Crystal  Symmetry  Case  Method  Root-mean-square displacement of the atoms from their lattice sites [Å]  Largest principal strain against the perfect crystal at equal volume (in any cell, uncertain by up to 2 points) [%]  Mean number of Si neighbors of an interstitial  Mean number of Ti neighbors of an interstitial
TiSi2  Fddd  randomly placed interstitial H atoms, 6.2 per 100 lattice sites  DFT-PBEsol  0.06  0.3  1.9  2